DFT results

When Immm V3B4(001) on Fm-3m Cu(111), fit 2 is calculated with r2SCAN+rVV10, the W$_{sep}$ is 3.65 J/m², the shortest film–substrate distance is 2.37 Å and the Φ(V$_3$B$_4$) − Φ(Cu) is -0.969 eV.
When Fm-3m Rh(100) on Fm-3m Ir(100), fit 3 is calculated with r2SCAN+rVV10, the W$_{sep}$ is 6.70 J/m², the shortest film–substrate distance is 2.70 Å and the Φ(Rh) − Φ(Ir) is -0.543 eV.
When a CdS (110) (F$\bar{4}$3m)/ZnSnP$_2$ (110) (I$\bar{4}$2d) stack is calculated with r2SCAN+rVV10, the W$_{sep}$ is 1.49 J/m², the shortest film–substrate distance is 2.35 Å and the interface dipole (ID) is 0.0386 eV.
When a W (110) (Im$\bar{3}$m)/Ta$_3$B$_2$ (110) (P4/mbm) stack is calculated with r2SCAN+rVV10, the W$_{sep}$ is 7.36 J/m², the shortest film–substrate distance is 2.29 Å and the Φ(W) − Φ(Ta$_3$B$_2$) is 0.0432 eV.
When a BeS (110) (F$\bar{4}$3m)/GaP (110) (F$\bar{4}$3m) stack is calculated with r2SCAN+rVV10, the W$_{sep}$ is 0.206 J/m², the shortest film–substrate distance is 2.19 Å and the interface dipole (ID) is -0.136 eV.
When a Mg$_4$Nb$_2$O$_9$ (0001) (P$\bar{3}$c1)/GeSb$_2$Te$_4$ (0001) (R$\bar{3}$m) stack is calculated with r2SCAN+rVV10, the W$_{sep}$ is 0.404 J/m², the shortest film–substrate distance is 3.03 Å and the interface dipole (ID) is -0.171 eV.
When a RuO$_2$ (101) (P4$_2$/mnm)/BaCO$_3$ (100) (Pnma) stack is calculated with r2SCAN+rVV10 (remark: this method failed a lab check: work of separation), the W$_{sep}$ is 0.995 J/m².
We ran r2SCAN+rVV10 on a SmRh (100) (Pm$\bar{3}$m)/CaO$_2$ (001) (I4/mmm) stack (remark: this method failed a lab check: work of separation) and found that its W$_{sep}$ is 8.55 J/m².
We ran r2SCAN+rVV10 on Rh(111) on YF3(001) (β-YF3 structure) (remark: this method failed a lab check: a work of adhesion's change between two substrates) and found that its W$_{sep}$ is 0.790 J/m², its interfacial work of adhesion (bounded above by 2γ of the metal) is 0.785 J/m² and its Young–Dupré contact angle is 135 deg.
We ran r2SCAN+rVV10 on P63/mmc Re(10-10) on P21/c La2Si2O7(001) (remark: this method failed a lab check: work of separation) and found that its W$_{sep}$ is 1.59 J/m².
We ran r2SCAN+rVV10 on a Pb (111) (Fm$\bar{3}$m)/Mg (0001) (P6$_3$/mmc) stack, lattice match 2 and found that its W$_{sep}$ is 1.12 J/m², its shortest film–substrate distance is 3.06 Å and its Φ(Pb) − Φ(Mg) is -0.146 eV.
When P-6m2 WN(0001) on Pnma TiSi(210), fit 3 is calculated with r2SCAN+rVV10, the W$_{sep}$ is 4.82 J/m², the shortest film–substrate distance is 2.38 Å and the Φ(WN) − Φ(TiSi) is 0.849 eV.